Simulation summary

DFT-r2SCAN run on Mg6LaCu2 (P4/mmm, no. 123), neutral point defect Mg_{La}, 72-atom cell finished: DOS within ~0.4 eV of E_F = 0.490 states/eV per atom
DFT-HSE06 run on Pd6Cu2Ge (P-62m, no. 189) finished: DOS within ~0.4 eV of E_F = 0.309 states/eV per atom
HSE12s run on Ti6Ga2N (P4/mmm, no. 123), neutral point defect B_{i}, 36-atom cell finished: DOS within ~0.4 eV of E_F = 0.662 states/eV per atom
DFT-r2SCAN run on Sr3ZrFe2O9 (P-3m1, no. 164), point defect Rh_{Fe}, 1 in 6 finished: DOS within ~0.4 eV of E_F = 0.115 states/eV per atom, degree of spin polarisation around E_F = -3.03 %, total spin moment m_s of the cell = 19 μB, largest single-site spin moment (m_max) = 3.651 μB
DFT-PBEsol run on Sc6P2S3O (P-1, no. 2), neutral point defect V_{Sc} (next to 2 O, 1 P and 3 S), 36-atom cell finished: DOS within ~0.4 eV of E_F = 0.344 states/eV per atom
HISS run on HfNiSi2 (P4/nmm, no. 129), point defect Pt_{Ni}, 1 in 8 finished: DOS within ~0.4 eV of E_F = 0.393 states/eV per atom
optB88-vdW run on Rh6In3B2Sn2 (P-62m, no. 189) finished: DOS within ~0.4 eV of E_F = 0.363 states/eV per atom
DFT (LDA) run on Co3Se4 (I41/amd, no. 141), point defect Sb_{Se}, 1 in 16 finished: DOS within ~0.4 eV of E_F = 0.736 states/eV per atom
HSE03 run on Ca2PdIn8 (P4/mmm, no. 123), point defect Ti_{Ca}, 12.5% Ti finished: DOS within ~0.4 eV of E_F = 0.403 states/eV per atom
DFT-r2SCAN run on Ti6AlAs2 (P31m, no. 157), neutral point defect V_{Ti} (11-fold site), 27-atom cell (remark: doubtful: a label or description may not fit the structure that was computed) finished: DOS within ~0.4 eV of E_F = 0.756 states/eV per atom
vdW-DF-C09 run on Ta2Co3Ru (R-3m, no. 166) finished: DOS within ~0.4 eV of E_F = 1.389 states/eV per atom, largest single-site spin moment (m_max) = 0.007 μB
MS-PBEl run on UNi4Zn (F-43m, no. 216), point defect Li_{Zn}, 1 in 4 finished: DOS within ~0.4 eV of E_F = 1.321 states/eV per atom
HSE12s run on Ba2Ag4SbAs3 (C222), Ge substituting for As (5-fold site), 1 in 9 finished: DOS within ~0.4 eV of E_F = 0.285 states/eV per atom
r²SCAN+rVV10 run on Cr4Ga (I4/m, no. 87) (remark: doubtful: the average over energy may be far from the value at the Fermi level itself, and can even change the other way) finished: DOS within ~0.4 eV of E_F = 0.626 states/eV per atom
DFT-r2SCAN run on La5Si3O (Fmmm), neutral La vacancy (14-fold site), 36-atom cell finished: DOS within ~0.4 eV of E_F = 0.665 states/eV per atom
revTPSS run on CrSb3S8 (R-3m) finished: DOS within ~0.4 eV of E_F = 0.293 states/eV per atom, degree of spin polarisation around E_F = -7.76 %, largest single-site spin moment (m_max) = 2.434 μB
HISS run on Zr4IrGa (P4/mcc, no. 124), neutral point defect Zr_{Ga}, 24-atom cell finished: DOS within ~0.4 eV of E_F = 0.832 states/eV per atom
r²SCAN+rVV10 run on Pd2O3 (Cmmm, no. 65), neutral point defect C_{i}, 30-atom cell finished: DOS within ~0.4 eV of E_F = 0.397 states/eV per atom
DFT-HSE06 run on Nb2MoCu (P4/mmm, no. 123), point defect W_{Mo}, 1 in 8 finished: DOS within ~0.4 eV of E_F = 0.613 states/eV per atom
OFR2 run on AgTeO3 (C2/m) finished: DOS within ~0.4 eV of E_F = 0.416 states/eV per atom
TM run on L12 TiPt3, point defect Au_{Ti}, 11.1% Au finished: DOS within ~0.4 eV of E_F = 0.447 states/eV per atom
DFT-r2SCAN run on Ti4As3 (I-43d, no. 220), neutral point defect V_{As}, 28-atom cell finished: DOS within ~0.4 eV of E_F = 0.698 states/eV per atom
DFT-PBEsol run on Hf3Zr3VBi2 (P31m, no. 157), neutral vanadium interstitial, 27-atom cell (remark: doubtful: the average over energy may be far from the value at the Fermi level itself, and can even change the other way) finished: DOS within ~0.4 eV of E_F = 0.864 states/eV per atom
DFT-r2SCAN run on Mg14ZnSi (P-6m2, no. 187), neutral point defect V_{Mg} (next to 10 Mg and 2 Si), 32-atom cell finished: DOS within ~0.4 eV of E_F = 0.380 states/eV per atom
DFT-HSE06 run on Au3In4 (I-43d, no. 220) (remark: doubtful) finished: DOS within ~0.4 eV of E_F = 0.247 states/eV per atom
DFT-PBEsol run on Ru3Rh2CoAl6 (C2/m, no. 12), point defect Ag_{Ru} (site 1 of 2), 1 in 6 finished: DOS within ~0.4 eV of E_F = 0.268 states/eV per atom
optB88-vdW run on ordered PtS0.75Te1.25 (P3m1, no. 156) finished: DOS within ~0.4 eV of E_F = 0.341 states/eV per atom
MS-PBEl run on ordered In0.5Al0.5Ag3 (P4/mmm, no. 123) finished: DOS within ~0.4 eV of E_F = 0.278 states/eV per atom
MGGAC run on SnGe4Si (P1) finished: DOS within ~0.4 eV of E_F = 0.006 states/eV per atom
DFT-HSE06 run on VNbCSn (P-3m1, no. 164) finished: DOS within ~0.4 eV of E_F = 0.390 states/eV per atom
HSE06+D3(BJ) run on 1T-TiTe2 (P-3m1) finished: DOS within ~0.4 eV of E_F = 0.294 states/eV per atom
DFT-PBEsol run on CsCl-type LaIn (Pm-3m, no. 221) finished: DOS within ~0.4 eV of E_F = 0.756 states/eV per atom